First-principles data

formula & symmetry & method & remark & formation energy from the elements [eV/atom] \\
\hline
In$_{2}$AlGaS$_{4}$ & Cm, monoclinic & PBEsol+D3(BJ) & doubtful: it includes the strain energy of another functional's geometry & -0.71 \\